Ti2SbSe6 (space group C2/m) | r²SCAN+rVV10 | formation enthalpy: -0.92 eV atom⁻¹
La$_{3}$Tl$_{2}$Sn$_{5}$ (space group Cmmm, orthorhombic) | r2SCAN | V/N: 29.2 Å^3/atom
RbC4O3SF9 (space group P21/c) | r²SCAN+rVV10 | mean Bader effective charge Q$_{B}$ of Rb: 0.92 e | mean Bader effective charge Q$_{B}$ of C: 1.43 e | mean Bader effective charge Q$_{B}$ of O: -1.40 e | mean Bader effective charge Q$_{B}$ of S: 3.48 e | mean Bader effective charge Q$_{B}$ of F: -0.66 e
C$_{12}$H$_{10}$Li$_{2}$N$_{4}$O$_{10}$ (space group P2$_{1}$/m, monoclinic) | r²SCAN+rVV10 | principal component of the electric field gradient at the lithium site: -0.138 ×10²¹ V/m² | EFG asymmetry (Li): 0.72 | magnitude of e²qQ/h at the Li site: 0.134 MHz | maximum lithium nuclear quadrupole resonance (NQR) frequency: 0.072 MHz
Mg4Ag5 (space group Immm) | r2SCAN | minimum magnesium–silver bond distance d$_{min}$: 2.81 Å
Fe$_{4}$Pt$_{5}$Al (space group P4/mmm, tetragonal) | r2SCAN | mean ε2 over 800–2500 nm (interband only, no Drude term): 24
KBa$_{2}$PuO$_{6}$ (space group P2$_{1}$/c, monoclinic) | r2SCAN | formation enthalpy: -2.76 eV atom⁻¹
C$_{8}$H$_{2}$O$_{3}$Br$_{2}$ (space group P$\bar{1}$, triclinic) | r²SCAN+rVV10 | C$_{24}$: 1.4 GPa | C$_{25}$: -0.9 GPa | C$_{26}$: 2.7 GPa | C$_{34}$: -2.2 GPa | C$_{35}$: 7.8 GPa | C$_{36}$: -7.5 GPa